Computed values

## LiZnP(110) grown on GaAs(110)
r2SCAN+rVV10 with HSE06 band edges results
VBO (LiZnP − GaAs): -0.140 eV
CBO (LiZnP − GaAs): 0.406 eV

## Au(111) on trigonal La₂O₃(0001)
r2SCAN+rVV10 results
minimum interfacial distance: 2.40 angstrom
interface dipole (ID): 1.17 eV

## La₂Hf₂O₇(110) on CuAlS₂(110)
r2SCAN+rVV10 results
work of separation: 0.954 J/m^2
minimum interfacial distance: 1.74 angstrom
interface dipole (ID): -1.33 eV

## Im-3m Mo(100) on Im-3m W(100), fit 4
r2SCAN+rVV10 results
work of separation: 8.61 J/m^2
minimum interfacial distance: 2.73 angstrom
junction contact potential: -0.339 eV

## F-43m AlSb(110) on P-3m1 CaMg2N2(0001)
r2SCAN+rVV10 results
work of separation: 0.841 J/m^2
minimum interfacial distance: 1.86 angstrom
interface dipole (ID): 1.69 eV

## TiRu(100) on AlN(10-10), coincidence cell 2
r2SCAN+rVV10 results
minimum interfacial distance: 2.12 angstrom
interface dipole (ID): -0.389 eV

## CsBaZnBO₄H₄F₄ [#82]
r²SCAN results
net magnetization: 0.0 Bohr magnetons per atom

## tetragonal GeO₂(100) grown on AlTaO₄(010), coincidence cell 2
r2SCAN+rVV10 with HSE06 band edges results
VBO (GeO₂ − AlTaO₄): -1.48 eV
CBO (GeO₂ − AlTaO₄): -2.71 eV

## MgCl₂(0001) on MgTi₂O₅(001)
r2SCAN+rVV10 results
work of separation: 0.222 J/m^2
minimum interfacial distance: 2.94 angstrom
interface dipole (ID): -0.181 eV

## LiI(110) on Li₂Se(110), coincidence cell 2
r2SCAN+rVV10 results
work of separation: 0.690 J/m^2
minimum interfacial distance: 2.52 angstrom
interface dipole (ID): 0.162 eV

## CoSn₂(110)/MoO₃(100) interface
r2SCAN+rVV10 with HSE06 band edges results
remark: this method failed a lab check: a barrier's change between two metals on one substrate
electron Schottky barrier: 0.263 eV
hole Schottky barrier: 2.94 eV

## NbB(010) on AlN(10-10)
r2SCAN+rVV10 results
minimum interfacial distance: 2.44 angstrom
interface dipole (ID): 0.896 eV

## RbAlF₄(100) on ThSiO₄(110)
r2SCAN+rVV10 results
work of separation: 1.13 J/m^2
minimum interfacial distance: 1.82 angstrom
interface dipole (ID): -0.956 eV

## TaON(100) grown on BaSnF₆(10-10)
r2SCAN+rVV10 with HSE06 band edges results
VBO (TaON − BaSnF₆): 3.88 eV
CBO (TaON − BaSnF₆): -0.793 eV

## Ti₃AlC₂(0001)/AlN(10-10) interface, coincidence cell 4
r2SCAN+rVV10 with HSE06 band edges results
remark: this method failed a lab check: a barrier's change between two metals on one substrate
electron Schottky barrier: 2.34 eV
hole Schottky barrier: 3.31 eV

## HfRu(111) on CdF₂(111)
r2SCAN+rVV10 results
remark: this method failed a lab check: work of separation
work of separation: 1.98 J/m^2

## P-3m1 TiTe2(0001) on R-3m YOF(0001)
r2SCAN+rVV10 with HSE06 band edges results
remark: this method failed a lab check: a barrier's change between two metals on one substrate
electron Schottky barrier: 4.35 eV
hole Schottky barrier: 2.31 eV

## monoclinic Al₂O₃(100) on BaS(100)
r2SCAN+rVV10 results
work of separation: 0.434 J/m^2
minimum interfacial distance: 2.51 angstrom
interface dipole (ID): 0.364 eV

## TaCoSi [Pnma]
r²SCAN results
modulus of elasticity in shear: 150 GPa
Young's modulus E: 377 GPa

## TiTe₂/monolayer Bi₂Se₃ contact
r2SCAN+rVV10 results
W_ad (unrelaxed): 0.248 J/m^2
out-of-plane spacing between the 2D layer and the electrode: 3.48 angstrom
WF of the contact: 5.01 eV
vacuum level change (sheet-covered minus bare surface): 0.0398 eV

## Fm-3m Al(100) on Cmc21 Mg2PN3(100)
r2SCAN+rVV10 results
minimum interfacial distance: 1.94 angstrom
interface dipole (ID): 2.44 eV

## TiO₂(112) [I4₁/amd] grown on SrCN₂(01-12)
r2SCAN+rVV10 with HSE06 band edges results
VBO (TiO₂ − SrCN₂): -1.31 eV
CBO (TiO₂ − SrCN₂): -2.13 eV

## NiPt on amorphous HfO2
r²SCAN results
remark: a learned potential made the glass; this method failed a lab check: effective work function on HfO₂
EWF: 4.82 eV

## Ta₂Pd₃Te₅ homobilayer
r2SCAN+rVV10 results
remark: this method failed a lab check: work of separation
work of separation: 0.353 J/m^2

## Ga₂AsP(100) [zincblende (110)] on Ba₂ZnO₃(001)
r2SCAN+rVV10 results
work of separation: 0.928 J/m^2
minimum interfacial distance: 1.65 angstrom
interface dipole (ID): 2.62 eV

## interface of BiGaO₃ with NaSbO₃, (001) orientation, at the in-plane lattice constant of CaTiO₃
a dielectric-dependent hybrid + SOC results
VBO (BiGaO₃ − NaSbO₃): 1.92 eV
computed energy gap of BiGaO₃: 3.49 eV
computed energy gap of NaSbO₃: 3.93 eV

## Hf₅Ge₃(10-10) on rhombohedral LaAlO₃(10-14)
r2SCAN+rVV10 results
remark: this method failed a lab check: work of separation
work of separation: 2.62 J/m^2

## La3Ti4O12 [R-3c], double counting: following, kelvin: 600
r2SCAN+DMFT at 600 K results
minimum of the magnetic-ion character at the VBM and at the CBM (DMFT, 0 if gapless or if the gap is set by a wide band): 0.00 %

## Fm-3m NaBr(100) on Fm-3m SrO(100)
r2SCAN+rVV10 with HSE06 band edges results
VBO (NaBr − SrO): -1.43 eV
CBO (NaBr − SrO): -0.863 eV

## CaZrO₃(100) on Y₂MoO₆(010), coincidence cell 2
r2SCAN+rVV10 results
work of separation: 2.01 J/m^2
minimum interfacial distance: 2.04 angstrom
interface dipole (ID): -0.571 eV

## MgSe(100) on trigonal Pr₂O₃(0001)
r2SCAN+rVV10 results
work of separation: 0.922 J/m^2
minimum interfacial distance: 1.95 angstrom
interface dipole (ID): 0.440 eV

## PtSi contact to ZnS(001)
r²SCAN results
interface energy: 1.03 J/m^2